Computed values

- VSbSe3 in Pnma: r2SCAN+rVV10 shifted to the HSE06 gap refractive index at long wavelengths 3.63, electronic permittivity 13.2, refractive index at 589 nm 3.95, birefringence at long wavelengths 0.230, birefringence at 589 nm 0.367, onset of direct absorption at 1 per μm 1.01 eV
- InTaTi2 in P4/mmm: r²SCAN colour CIELAB (L*) 77, colour CIELAB (a*) -3, colour CIELAB (b*) 3, colour CIELAB (C*) 4
- Ho8Rh5C12 in C2/m: r²SCAN mean Bader charge (Ho) 1.77 e, mean Bader charge (Rh) -0.59 e, mean Bader charge (C) -0.94 e
- Fe4O3F5 in Cmcm: r2SCAN+U electron density of states mass 15 m_e, effective density of conduction states at 300 K 1.4e+21 per cm³, distance to the next conduction band of its spin 0.00 eV, distance to the conduction bottom of the other spin 0.12 eV, hole mass 13 m_e, hole density of states mass 9.5 m_e